Calculated properties

When the (110) surface of HfZrMoZn (F-43m) (9.3 Å film) is calculated with DFT (PBEsol), the work function Φ is 4.25 eV.
When the CaLa3Pt2 (110) surface (Pmc21) (8.6 Å thick film) is calculated with SG4, the work function Φ is 2.49 eV.